DFT results

Q: What does rev-vdW-DF2 give for the reaction SiI2CH3* → SiICH3* + I* on Si-terminated HfSi(210) (axes b < c < a)?
A: The Si-I bond length in the transition state (breaking bond) is 3.16 Å, the imaginary frequency of the transition state (magnitude, rigid slab) is 93 cm-1, the net QTAIM charge on the adsorbate in the transition state is -0.75 e and the ΔE<sub>ZPE</sub>‡ for the forward reaction is -0.01 eV.

Task: estimate the r2SCAN+rVV10 result for an α-In2Se3-type monolayer of AlGaSe3 (Se-Al-Se-Ga-Se from the bottom) (relaxed from a polar start, fourfold metal below and sixfold above) (remark: not checked against measurements; another form is lower than the polar one).
Answer: thickness from atomic positions (z<sub>max</sub> − z<sub>min</sub>) 6.26 Å, Δz of the middle anion above the metals' average 0.336 Å, vertical 2D polarization (up is positive) -12.59 pC/m and voltage of the top-side vacuum with respect to the bottom-side vacuum -1.422 V

Task: estimate the RPBE//r2SCAN+rVV10 result for the reaction H* + H* → H2(g) (recombinative desorption) at two top atoms that face each other across a trough (In-H and N-H) on otherwise clean InN(10-10) (1.61 nm² cell) (remark: r2SCAN+rVV10 missed its lab check on barriers).
Answer: E<sub>a</sub> 1.48 eV, E<sub>a</sub>,rev (from adsorbed products) 0.13 eV and overall energy barrier including desorption (largest rise from any state to a later one) 1.48 eV

Q: What does DFT-r2SCAN give for interstitial Pt (Pt<sub>i</sub>) diffusion in divanadium nitride (space group P-31m)?
A: The net Bader charge of the Pt atom in the transition state is -1.09 e, the μ(Pt) at the transition state is 0 μB, the saddle-point relaxation volume is 17.5 Å^3, the shortest Pt-V interatomic distance at the saddle point is 2.21 Å and the shortest Pt-N interatomic distance at the saddle point is 2.55 Å.

Task: estimate the DFT-r2SCAN result for In-segregated Cu(001)/TiN(001) coincidence interface (substitutional on Cu (3.0 Å from the interface plane, one solute per 0.83 nm²), 13:9 commensurate cells, misorientation 33.7°, TiN strains 1.5% and 1.5%) (remark: not checked against measurements; an idealized interface, with no sites tried inside the TiN).
Answer: energy of the segregated solute minus that of the solute on a substitutional site in bulk Cu -0.35 eV

Q: What does DFT-r2SCAN give for Cu on the Si site at the (111) twin boundary in MnP-type NiSi (solute coverage of 0.88 nm⁻²) (remark: the solute's site lies off the boundary plane)?
A: The nearest-neighbour Cu–Si spacing (minimum) is 2.19 Å, the nearest-neighbour Cu–Ni spacing (minimum) is 2.35 Å and the grain boundary expansion relative to the clean boundary, measured along the boundary normal is -0.04 Å.

Task: estimate the DFT-HSE06 result for a native N interstitial complexed with substitutional Fe on the Ga site (N<sub>i</sub>–Fe<sub>Ga</sub>) in gallium(III) nitride (charge +1, spin 5/2, about C1 symmetry, nucleus: Ga with 4 N at 1.90 to 2.01 Å, 3.47 Å from the atom with the most spin) (remark: a state with opposed spins is lower; not HSE06's ground state).
Answer: ⁶⁹Ga quadrupole coupling constant 51.1 MHz, nuclear quadrupole coupling asymmetry η 0.21, integrated spin magnetization in the atom's Voronoi volume 0.035 electrons, local s-channel spin population (PAW-sphere projection) 0.006 electrons, p-orbital spin population in the atom's PAW sphere 0.031 electrons and d-orbital spin population in the atom's PAW sphere 0.007 electrons

Q: What does r2SCAN+rVV10 give for the band of the Ga-O stretch of OH bonded to Ga (mixed with the Sn-O stretch of O bonded to Ga, In and Sn; Ga-O stretch of O bonded to Ga, In and Sn; 2 modes per cell) at the reacting site after the step O-SnMe3* + H2O → O-SnMe2(OH)* + CH4 (earlier: SnMe4 binds at O-H and loses Me as CH4) on amorphous InGaZnO<sub>4</sub> surface with 6.9 OH groups per nm² (1.2 nm² surface cell) (remark: such values missed their lab check in r2SCAN+rVV10; one small patch, and a learned potential made the glass; the product may have lower forms)?
A: The intensity-weighted average harmonic wavenumber is 662 cm-1 and the harmonic frequency of the deuterated isotopologue (D replacing H) is 658 cm-1.

Task: estimate the r2SCAN ΔSCF on r2SCAN+rVV10 geometries result for a Si atom (in SiH3; bonded to 3 H, and to O of the surface) of reacted SiH4 (split into SiH3 (on O) and H (on Zn)) on bare wurtzite ZnO(10-10) surface (adsorbed at an areal density of 0.75/nm²) (remark: not checked against measurements; other products may be lower).
Answer: XPS chemical shift of Si 2p3/2 vs. Si bonded to 4 H in SiH<sub>4</sub>(g) -0.40 eV, initial-state part of BE(Si 2p3/2) − BE(2p3/2 of Si bonded to 4 H in SiH<sub>4</sub> gas) 1.33 eV and Si 2p3/2 BE shift due to final-state effects, referenced to Si with 4 bonded H neighbors in SiH<sub>4</sub> vapor -1.73 eV

Task: estimate the r2SCAN with semicore states result for a Zn atom (bonded to 4 O at 1.98 to 2.04 Å) in amorphous In-Zn oxide (In:Zn = 1:3) (defect-free, quenched sample 5) (remark: such values missed their lab check; a learned potential made the glass; the sign means little, as η is near 1).
Answer: ⁶⁷Zn quadrupolar coupling constant C_Q -15.9 MHz

Task: estimate the ωB97M-V//ωB97X-D3(BJ) result for gaseous GaCl2(hfac) (name: dichloro(hexafluoroacetylacetonato)gallium).
Answer: energy change on structural relaxation of the cation after vertical ionization -0.59 eV and ΔE<sub>relax</sub> (anion, neutral geometry → anion geometry) -0.54 eV

Q: What does DFT-r2SCAN give for polar orthorhombic (Pca21) HfO2 with Y on 6.25% of the cation sites and Ta on 6.25% of the cation sites (clamped to the polar phase's (001) plane at 0% biaxial strain, in its own lowest orientation, one quasi-random Hf28Y2Ta2O64 cell) (remark: not checked against measurements)?
A: The shortest pseudocubic lattice parameter is 5.042 Å, the intermediate pseudocubic lattice parameter is 5.071 Å and the longest cell edge in the pseudocubic setting is 5.255 Å.